DFT results

| formula | symmetry | functional | remark | result |
|---|---|---|---|---|
| trigonal TaSi2CGe2 | P3m1 | DFT (PBE) | - | density 6.029 g/cm^3; mean nearest-neighbour (NN) spacing 2.183 angstrom; lattice parameter a 3.544 angstrom; cell length c 19.97 angstrom; average distance from the Ta site to its first coordination shell 2.079 angstrom |
| trigonal FePtPd | P3m1 | DFT (PBE) | not the ground state | density 13.60 g/cm^3; mean nearest-neighbour (NN) spacing 2.641 angstrom; lattice parameter a 2.753 angstrom; cell length c 6.645 angstrom; mean distance d_avg of the 12 nearest atoms from the Pd site 2.760 angstrom |